Q: What does r2SCAN give for a F atom occupying an O lattice site next to a Hf atom occupying a Si lattice site in quartz (silica) in P3221 (charge +1, C1 symmetry, atom: the defect's F, with 1 Si as neighbours) (remark: further local modes may be missing)?
A: The on-site force constant (stiffest axis, with all other atoms held) is 35.6 eV/Å², the on-site force constant (middle axis, with all other atoms held) is 3.60 eV/Å² and the on-site force constant (softest axis, with all other atoms held) is 3.31 eV/Å².

Q: What does r2SCAN give for an O atom occupying a C lattice site in 4H-silicon carbide (4H polytype, charge 0, Cs symmetry, atom: the defect's O, with 2 Si as neighbours)?
A: The on-site force constant (stiffest axis, with all other atoms held) is 37.2 eV/Å², the on-site force constant (middle axis, with all other atoms held) is 9.00 eV/Å² and the on-site force constant (softest axis, with all other atoms held) is 5.26 eV/Å².

Q: What does r2SCAN give for a substitutional C impurity next to interstitial O in diamond cubic silicon (charge 0, Cs symmetry, atom: the defect's C, with 4 Si as neighbours)?
A: The on-site force constant (stiffest axis, with all other atoms held) is 17.8 eV/Å², the on-site force constant (middle axis, with all other atoms held) is 14.5 eV/Å² and the on-site force constant (softest axis, with all other atoms held) is 12.4 eV/Å².

Q: What does r2SCAN give for a Ba atom occupying a Hf lattice site next to interstitial H in monoclinic hafnium oxide in P21/c (charge -1, C1 symmetry, atom: the defect's H, with 1 O, 1 Hf and 1 Ba as neighbours)?
A: The on-site force constant (stiffest axis, with all other atoms held) is 44.0 eV/Å², the on-site force constant (middle axis, with all other atoms held) is 3.09 eV/Å², the on-site force constant (softest axis, with all other atoms held) is 1.35 eV/Å² and the harmonic zero-point energy with H less that with D is 88 meV.

Task: estimate the r2SCAN result for C on Al's site next to N on O's site in alpha-Al2O3 in R-3c (charge 0, C1 symmetry, atom: the defect's C, with 1 N and 2 O as neighbours).
Answer: on-site force constant (stiffest axis, with all other atoms held) 70.3 eV/Å², on-site force constant (middle axis, with all other atoms held) 44.7 eV/Å² and on-site force constant (softest axis, with all other atoms held) 23.6 eV/Å²